SevenNet-0 (machine-learned potential) run on Li2RhGa in I-4m2, neutral Li vacancy (next to 4 Ga, 4 Li and 6 Rh), under -3% of biaxial strain in the (001) plane, 32-atom cell, from the pure elements finished: formation energy = 0.9 eV
DFT-PBEsol run on SnGe₃Si₂N₈ in R3m, neutral N vacancy (next to 3 Ge and 1 Sn), 28-atom supercell, elemental reference states finished: formation energy = 1.7 eV
rev-vdW-DF2 run on YNi₂B₂C (yttrium nickel borocarbide) in I4/mmm, neutral C vacancy, 30-atom supercell, elemental reference states (remark: doubtful: it includes the strain energy of another functional's geometry) finished: formation energy = 0.8 eV
SevenNet-l3i5 (machine-learned potential) run on Zn₂GeSiN₄ in Pc, neutral Si-on-Ge antisite, 32-atom supercell, elemental reference states finished: formation energy = -2.3 eV